Simulation summary

compound & system & functional & remark & ΔE$_{B}$(Hf 4f7/2) relative to the substrate line [eV] \\
\hline
bare monoclinic-phase HfO$_{2}$ ($\bar{1}$11) substrate & surface Hf atom (bonded to 6 O, and to F of the adsorbate; 1.1 Å below the adsorbate-free surface's top heavy atom) beside intact adsorbed CHF3, coverage 0.76 × 10¹⁴ cm⁻² & HSE06 ΔSCF on r2SCAN+rVV10 geometries & its lab check passed, but had no case like this; less sure for a transition metal in a compound & 0.33 \\